DFT results

HSE06+D3(BJ) run on monoclinic NbS₄Se₂Sn₂ (C2/m, No. 12) finished: volume = 22 Å³ per atom
DFT (PBEsol) run on Pd3CoPtNi7 (Pmm2) finished: lattice constant a = 3.659 Å, lattice constant b = 3.668 Å, lattice constant c = 10.71 Å, density = 11.37 g/cm³, mean distance to the nearest neighbour = 2.538 Å, mean distance from Co to its 12 nearest neighbours = 2.574 Å
hybrid DFT (HSE06) run on NiAl5 (P-3m1), (10-10) surface, 4.9 Å film (remark: doubtful) finished: density of states within about 0.2 eV of the Fermi level = 0.380 states/eV per atom
DFT (PBEsol) run on V2Ga, (110) film, about 11 Å thick, with Sn for the outermost Ga finished: density of states within about 0.2 eV of the Fermi level = 1.161 states/eV per atom, spin polarisation near the Fermi level = -15.90 %, largest spin moment on one atom = 0.502 μB
WC run on hexagonal Ba₃NaP (P6₃/mmc, No. 194) finished: density of states within about 0.4 eV of the Fermi level = 1.105 states/eV per atom
DFT (r2SCAN) run on orthorhombic P₅Tl (Pmc2₁, No. 26), sulfur dopant on a phosphorus site (SP) (site 4 of 8), 1 in 20 finished: substitution energy = 0.4 eV
r²SCAN+D3(BJ)+SOC run on HgZn4Te5 (I-4m2), (100) surface, 8.7 Å film (remark: doubtful: it includes the strain energy of another functional's geometry) finished: surface energy = 0.4 J/m²
DFT (r2SCAN) run on orthorhombic C₅Nb₂Ta₃ (Immm, No. 71) finished: lattice constant a = 3.158 Å, lattice constant b = 4.475 Å, lattice constant c = 15.80 Å, density = 11.73 g/cm³, mean distance to the nearest neighbour = 2.229 Å, shortest distance between two atoms = 2.224 Å
DFT (r2SCAN) run on Co2MoSi3 (R3m), (11-20) surface, 9.5 Å film finished: ionization energy = 4.7 eV
DFT (r2SCAN) run on tetragonal Mg₂ScZn (I4/mmm, No. 139), (100) facet, 9.0 Å film finished: density of states within about 0.2 eV of the Fermi level = 0.595 states/eV per atom
PET-MAD-S 1.6 (machine-learned potential) run on rhombohedral In₂N₅Sc₂Y (R3m, No. 160) finished: formation energy = -1.2 eV per atom
DFT (PBEsol) run on Ti6IrPd (Pm-3), neutral Pd vacancy, 32-atom cell finished: density of states within about 0.4 eV of the Fermi level = 1.423 states/eV per atom
DFT (PBEsol) run on rhombohedral CdF₆Os (R3̄, No. 148), neutral missing cadmium atom (VCd), 32-atom cell, from the pure elements finished: formation energy = 1.1 eV
GW (G₀W₀@PBEsol) run on Cs6AgAuO2 (P-6m2) finished: computed band gap = 2.3 eV
DFT (PBEsol) run on Mg2Mn2Te3Se (Fmm2) (remark: not the ground state) finished: magnetic moment = 1.2 μB per atom
HSE03 run on monoclinic Ag₅Pd₄ (C2/m, No. 12) finished: density of states within about 0.4 eV of the Fermi level = 0.257 states/eV per atom